Calculated properties

Calculations on carbon-site magnesium ($\mathrm{Mg_{C}}$) in zincblende silicon carbide (charge state +4, off-site Mg (interstitial–vacancy-like), free-carrier scattering neglected, defect concentration 1×10²⁰ cm⁻³) with HSE06 (partly with r2SCAN force constants) + T-matrix and Boltzmann transport (remark: the same calculation in r2SCAN missed its lab check on dopants that give free carriers; may not be converged in the phonon mesh; from a small supercell, whose images affect the defect strongly) yield a lattice thermal conductivity at 300 K (with only the defect's mass change) of 481 W/(m K). Calculations on silicon-site beryllium ($\mathrm{Be_{Si}}$) in beta-silicon nitride (defects of charge -2 at 1×10²⁰ cm⁻³, no scattering by free electrons or holes, mean over crystal directions) with PBEsol (partly with r2SCAN force constants) + T-matrix and Boltzmann transport (remark: the same calculation in r2SCAN missed its lab check on dopants that give free carriers; the defect's scattering is probably a little low; the change in the bonds probably reaches beyond the atoms calculated; this method makes the pure crystal's conductivity far too high) yield a lattice thermal conductivity at 300 K (with only the defect's force-constant change) of 120 W/(m K). Calculations on arsenic-site hydrogen ($\mathrm{H_{As}}$) in cubic gallium(III) arsenide (charge state -2, off-site H (interstitial–vacancy-like), free-carrier scattering neglected, defect concentration 1×10²⁰ cm⁻³) with r2SCAN + T-matrix and Boltzmann transport (remark: this method missed its lab check on dopants that give free carriers; the defect's scattering is probably a little low; may not be converged in the phonon mesh; rough, as an atom is too loosely held to be harmonic) yield a lattice thermal conductivity at 300 K (free paths limited by boundaries to 20 nm) of 4.26 W/(m K), a lattice thermal conductivity at 300 K (free paths limited by boundaries to 100 nm) of 6.39 W/(m K) and a lattice thermal conductivity at 300 K (free paths limited by boundaries to 1000 nm) of 7.88 W/(m K). Calculations on vanadium at a substitutional site in carbon in Fd-3m, no. 227 (1 × 10²⁰ cm⁻³ neutral defects, each with 1 unpaired spin) with r2SCAN + T-matrix and Boltzmann transport (remark: this method missed its lab check; leaves out scattering by the defect's spin or reorientation; rough, as its electronic state depends on the k-points) yield a lattice thermal conductivity at 300 K (with only the defect's mass change) of 705 W/(m K) and a lattice thermal conductivity at 300 K (with only the defect's force-constant change) of 570 W/(m K). With PBEsol (partly with r2SCAN force constants) + T-matrix and Boltzmann transport, we obtain for magnesium-site erbium ($\mathrm{Er_{Mg}}$) in rocksalt magnesia (N$_{defect}$ = 1e20 cm^-3, charge state +1, free-carrier scattering omitted) (remark: the same calculation in r2SCAN missed its lab check on dopants that give free carriers; the defect's scattering is probably a little low) a lattice thermal conductivity at 300 K (with only the defect's force-constant change) of 46.2 W/(m K). With PBEsol (partly with r2SCAN force constants) + T-matrix and Boltzmann transport, we obtain for gallium-site ruthenium ($\mathrm{Ru_{Ga}}$) in wurtzite gallium(III) nitride (+1 charge state, excluding phonon scattering by free carriers, isotropic average) (remark: the same calculation in r2SCAN missed its lab check on dopants that give free carriers; the defect's scattering is probably a little low; from a small supercell, whose images affect the defect strongly) a lattice thermal conductivity at 300 K (1e17 defects/cm³) of 224 W/(m K), a lattice thermal conductivity at 300 K (1e18 defects/cm³) of 222 W/(m K), a lattice thermal conductivity at 300 K (1e19 defects/cm³) of 202 W/(m K), a lattice thermal conductivity at 300 K (1e20 defects/cm³) of 132 W/(m K) and a lattice thermal conductivity at 300 K (1e21 defects/cm³) of 58.4 W/(m K). With r2SCAN + T-matrix and Boltzmann transport, we obtain for Ca on Ga's site in beta-Ga2O3 in C2/m (octahedral Ga site, charge -1, no free-carrier scattering, 1e20 defects/cm³, averaged over directions) (remark: this method missed its lab check on dopants that give free carriers) a lattice thermal conductivity at 300 K (with only the defect's mass change) of 18.4 W/(m K). With r2SCAN + T-matrix and Boltzmann transport, we obtain for Be on In's site in zinc-blende InP in F-43m (charge -1, no free-carrier scattering) (remark: this method missed its lab check on dopants that give free carriers; the defect's scattering is probably a little low) a lattice thermal conductivity at 300 K (1e17 defects/cm³) of 64.1 W/(m K), a lattice thermal conductivity at 300 K (1e18 defects/cm³) of 63.0 W/(m K), a lattice thermal conductivity at 300 K (1e19 defects/cm³) of 54.8 W/(m K), a lattice thermal conductivity at 300 K (1e20 defects/cm³) of 30.1 W/(m K) and a lattice thermal conductivity at 300 K (1e21 defects/cm³) of 11.8 W/(m K). With PBEsol (partly with r2SCAN force constants) + T-matrix and Boltzmann transport, we obtain for an interstitial carbon atom ($\mathrm{C_{i}}$) in diamond cubic silicon (charge state +1, 1 unpaired electron, free-carrier scattering neglected, defect concentration 1 × 10²⁰ cm⁻³) (remark: the same calculation in r2SCAN missed its lab check on dopants that give free carriers; leaves out scattering by the defect's spin or reorientation; from a small supercell, whose images affect the defect strongly) a lattice thermal conductivity at 300 K (with only the defect's force-constant change, as if it had no mass) of 60.6 W/(m K). With HSE06 (partly with r2SCAN force constants) + T-matrix and Boltzmann transport, we obtain for an interstitial magnesium atom ($\mathrm{Mg_{i}}$) in w-aluminum nitride (defects of charge +2 at 1×10²⁰ cm⁻³, no scattering by free electrons or holes, mean over crystal directions) (remark: the same calculation in r2SCAN missed its lab check on dopants that give free carriers; the defect's scattering is probably a little low) a lattice thermal conductivity at 300 K (with only the defect's force-constant change, as if it had no mass) of 195 W/(m K). Calculations on interstitial Si in zinc-blende BP in F-43m (charge +2, no free-carrier scattering) with PBEsol (partly with r2SCAN force constants) + T-matrix and Boltzmann transport (remark: the same calculation in r2SCAN missed its lab check on dopants that give free carriers; from a small supercell, whose images affect the defect strongly; the force constants are rough) yield a lattice thermal conductivity at 300 K (1e17 defects/cm³) of 493 W/(m K), a lattice thermal conductivity at 300 K (1e18 defects/cm³) of 474 W/(m K), a lattice thermal conductivity at 300 K (1e19 defects/cm³) of 374 W/(m K), a lattice thermal conductivity at 300 K (1e20 defects/cm³) of 194 W/(m K) and a lattice thermal conductivity at 300 K (1e21 defects/cm³) of 77.8 W/(m K). With PBEsol (partly with r2SCAN force constants) + T-matrix and Boltzmann transport, we obtain for aluminum-site zinc ($\mathrm{Zn_{Al}}$) in alpha-aluminum oxide in R-3c, no. 167 (-1 charge state, excluding phonon scattering by free carriers, isotropic average) (remark: the same calculation in r2SCAN missed its lab check on dopants that give free carriers; the defect's scattering is probably a little low) a lattice thermal conductivity at 300 K (1e17 defects/cm³) of 36.4 W/(m K), a lattice thermal conductivity at 300 K (1e18 defects/cm³) of 36.3 W/(m K), a lattice thermal conductivity at 300 K (1e19 defects/cm³) of 35.3 W/(m K), a lattice thermal conductivity at 300 K (1e20 defects/cm³) of 29.3 W/(m K) and a lattice thermal conductivity at 300 K (1e21 defects/cm³) of 16.9 W/(m K). With PBEsol (partly with r2SCAN force constants) + T-matrix and Boltzmann transport, we obtain for indium-site sodium ($\mathrm{Na_{In}}$) in indium gallium zinc oxide in R3m, no. 160 (ordered approximant, 1e20 defects/cc, each with charge -2, excl. free-carrier scattering, directional avg.) (remark: the same calculation in r2SCAN missed its lab check on dopants that give free carriers; the defect's scattering is probably a little low; the change in the bonds probably reaches beyond the atoms calculated; the real, disordered material conducts heat much less well) a lattice thermal conductivity at 300 K (with only the defect's force-constant change) of 18.6 W/(m K). Calculations on an interstitial copper atom ($\mathrm{Cu_{i}}$) in bixbyite indium(III) oxide in Ia-3, no. 206 (N$_{defect}$ = 1e20 cm^-3, charge state +1, free-carrier scattering omitted) with PBEsol (partly with r2SCAN force constants) + T-matrix and Boltzmann transport (remark: the same calculation in r2SCAN missed its lab check on dopants that give free carriers; the defect's scattering is probably a little low; rough, as an atom is too loosely held to be harmonic) yield a lattice thermal conductivity at 300 K (free paths limited by boundaries to 20 nm) of 3.00 W/(m K), a lattice thermal conductivity at 300 K (free paths limited by boundaries to 100 nm) of 4.11 W/(m K) and a lattice thermal conductivity at 300 K (free paths limited by boundaries to 1000 nm) of 5.46 W/(m K). Calculations on boron-site cobalt ($\mathrm{Co_{B}}$) in c-boron nitride (charge state -1, 3 unpaired electrons, free-carrier scattering neglected, defect concentration 1 × 10²⁰ cm⁻³) with HSE06 (partly with r2SCAN force constants) + T-matrix and Boltzmann transport (remark: the same calculation in r2SCAN missed its lab check on dopants that give free carriers; the defect's scattering is probably a little low; leaves out scattering by the defect's spin or reorientation) yield a lattice thermal conductivity at 300 K (free paths limited by boundaries to 20 nm) of 57.1 W/(m K), a lattice thermal conductivity at 300 K (free paths limited by boundaries to 100 nm) of 138 W/(m K) and a lattice thermal conductivity at 300 K (free paths limited by boundaries to 1000 nm) of 236 W/(m K).